Simulation summary

[DFT-r2SCAN] amorphous Y₂Si₂O₇ with one added Rh atom, charge +1, mean over cells' lowest sites (remark: this method missed its lab check; a learned potential made the glass): distance from Rh to its nearest neighbor = 2.04 Å
[DFT-r2SCAN] low-density a-SiO₂ with one extra Rh atom, charge +2, mean over cells' lowest sites (remark: this method missed its lab check; the glass is a bond-switching model): distance from Rh to its nearest neighbor = 2.05 Å